Simulation summary

Crystal, Space group, System, Functional, Remark, Energy of formation [eV]
SnP3, R-3m, "neutral Sn-on-P antisite, 32-atom cell, P-rich", DFT (PBE), -, 0.58
calcite-type MgCO3, -, "neutral C interstitial (C_i), 30-atom simulation cell, with respect to the elemental phases", optB88-vdW, doubtful: it includes the strain energy of another functional's geometry, 5.84
Zn3SeTe2, "Cmc21, #36", "neutral Te vacancy (V_Te) (site 2 of 2), 24-atom simulation cell, with respect to the elemental phases", DFT (PBE), -, 2.82
InAlPSb, "Pmm2, #25", "neutral Al antisite on the In site (Al_In), 32-atom simulation cell, with respect to the elemental phases", DFT-LDA, doubtful: it includes the strain energy of another functional's geometry, -0.32
wurtzite ZnS, P63mc, "neutral Zn vacancy, under -1% of biaxial strain in the (0001) plane, 36-atom cell, Zn-rich", revPBE+D3(BJ), doubtful: it includes the strain energy of another functional's geometry, 4.31
AgCu4Al5, "Cm, #8", "neutral Al antisite on the Cu site (Al_Cu) (next to 7 Al and 4 Cu), 30-atom simulation cell, with respect to the elemental phases", r2SCAN meta-GGA, doubtful: it includes the strain energy of another functional's geometry, 1.09
HfZrSe4, -, "neutral Zr-on-Hf antisite in a sheet, 36-atom cell, from the pure elements", DFT (PBEsol), -, -0.02
Li2Si, "R-3m, #166", "neutral Si antisite on the Li site (Si_Li) (11-fold site), 24-atom host supercell, Si-rich regime", PET-OMAD-S (machine-learned potential), -, 0.71